Simulation summary

When tetragonal F4KMgTl (I4mm, tetragonal) is calculated with r2SCAN shifted to the HSE06 gap, the refractive index at 589 nm (across c) is 1.68 and the refractive index at 589 nm (along c) is 1.64.